Calculated properties

geikielite (MgTiO3) (R-3) by DD-r²SCANH → calculated energy gap 6.18 eV; vs experimental value: band gap 3.7 eV (geikielite)